Computed values

Calculations on the neutral Mn vacancy (VMn) in β-MnO2 (in the manganese-rich limit, using a cell of 24 atoms) with DFT (PBEsol) yield an energy of formation of 7.31 eV. Calculations on a neutral Sc antisite on the Ga site (ScGa) in Sc3RhGa2 in P4/mmm (24-atom supercell, elemental reference states) with SOGGA (remark: doubtful: it includes the strain energy of another functional's geometry) yield an energy of formation of 1.79 eV. Calculations on a neutral Ag vacancy (14-fold site) in LaAg6Al2 in P4/mmm (36-atom cell, from the pure elements) with r2SCAN meta-GGA yield an energy of formation of 0.92 eV. Calculations on a neutral P vacancy (site 1 of 2) in In5P2Sb3 in Cm (40-atom cell, from the pure elements) with r2SCAN meta-GGA (remark: doubtful) yield an energy of formation of 2.11 eV. With AM05, we obtain for a neutral Zn vacancy (site 1 of 3) in Au4Zn3In in P4/mmm (32-atom cell, from the pure elements) (remark: doubtful: it includes the strain energy of another functional's geometry) an energy of formation of 0.64 eV. Calculations on the neutral Si vacancy (VSi) (site 3 of 5) in GeSi11 in C222 (in the germanium-rich limit, using a cell of 24 atoms) with r2SCAN meta-GGA yield an energy of formation of 3.70 eV. With DFT (PBEsol), we obtain for a neutral Cu antisite on the Al site (CuAl) in ZrCuAl in P-6m2 (36-atom supercell, elemental reference states) an energy of formation of 1.20 eV. Calculations on the neutral Ca vacancy (VCa) in CaIn2Bi in P4/mmm (32-atom supercell, elemental reference states) with r2SCAN+SOC (remark: doubtful: it includes the strain energy of another functional's geometry) yield an energy of formation of 1.95 eV. Calculations on the neutral Al vacancy (VAl) (next to 1 As and 3 P) in Ga2AlPAs2 in P3m1 (48-atom supercell, elemental reference states) with PET-OMat-S (machine-learned potential) yield an energy of formation of 4.15 eV. Calculations on a neutral native B interstitial (B(i)) in W3RhB3 in Cmcm (42-atom supercell, elemental reference states) with PET-OMat-S (machine-learned potential) yield an energy of formation of 3.10 eV. With r2SCAN meta-GGA, we obtain for a neutral O interstitial in TiBr2I in Amm2 (32-atom cell, from the pure elements) (remark: doubtful: it includes the strain energy of another functional's geometry) an energy of formation of -2.18 eV. With PET-OMAD-S (machine-learned potential), we obtain for a neutral Mg antisite on the Hf site (MgHf) in MgHf2Pd9 in P4/mmm (24-atom supercell, elemental reference states) an energy of formation of 1.87 eV. Calculations on the neutral C vacancy (VC) (site 3 of 3) in Ta5Ti3C8 in C2/m (32-atom supercell, elemental reference states) with DFT (PBEsol) yield an energy of formation of 0.64 eV. With HSE06 hybrid DFT, we obtain for a neutral Si vacancy in PtGaSi in F-43m (48-atom cell, from the pure elements) (remark: doubtful: it includes the strain energy of another functional's geometry) an energy of formation of 1.05 eV. With DFT-LDA, we obtain for a neutral Ge antisite on the Si site (GeSi) (site 3 of 4) in Si2CGe in Pmc2_1 (32-atom supercell, elemental reference states) (remark: doubtful: it includes the strain energy of another functional's geometry) an energy of formation of 0.32 eV. With DFT (PBEsol), we obtain for the neutral O vacancy (VO) (next to 1 Ge and 2 Hf) in Hf2SnGeO8 in P2/m (24-atom supercell, elemental reference states) an energy of formation of 4.95 eV. With BEEF-vdW, we obtain for the neutral Ge vacancy (VGe) (7-fold site) in Ru3Ge7 in Im-3m (in the germanium-rich limit, using a cell of 40 atoms) (remark: doubtful: it includes the strain energy of another functional's geometry) an energy of formation of 1.69 eV. With DFT-LDA, we obtain for the neutral Ga vacancy (VGa) (site 2 of 2) in InGa2Al3P6 in P3m1 (48-atom supercell, elemental reference states) (remark: doubtful: it includes the strain energy of another functional's geometry) an energy of formation of 4.39 eV. With r2SCAN+SOC, we obtain for a neutral Si-on-Mo antisite in WMoGe2Si2 in P4/mmm (24-atom cell, from the pure elements) an energy of formation of 5.18 eV. Calculations on a neutral Se vacancy (site 3 of 4) in Mg2PbSnSe4 in Pmm2 (32-atom cell, from the pure elements) with r2SCAN+SOC (remark: doubtful: it includes the strain energy of another functional's geometry) yield an energy of formation of 2.46 eV. With r2SCAN meta-GGA, we obtain for the neutral Y vacancy (VY) (8-fold site) in Y5Si3 in I4/mcm (in the yttrium-rich limit, using a cell of 32 atoms) an energy of formation of 1.75 eV. With DFT (PBEsol), we obtain for the neutral Si vacancy (VSi) in AlB2-type ThSi2 (in the silicon-rich limit, using a cell of 24 atoms) an energy of formation of 0.61 eV. Calculations on the neutral Ni vacancy (VNi) in NiAu2In in P4/mmm (32-atom supercell, elemental reference states) with r2SCAN meta-GGA yield an energy of formation of -0.11 eV. With HSE06 hybrid DFT, we obtain for a neutral N interstitial in Ti7TaC4 in R3m (24-atom cell, from the pure elements) (remark: doubtful: it includes the strain energy of another functional's geometry) an energy of formation of -3.99 eV.